KMgCuS2 [P2/c] / DFT (r2SCAN) / a-axis length 7.121 angstrom / unit cell dimension b 5.380 angstrom / lattice constant c 6.437 angstrom / ρ 2.687 g/cc / mean nearest-neighbour distance 2.429 angstrom / conventional-cell β 106.8 degrees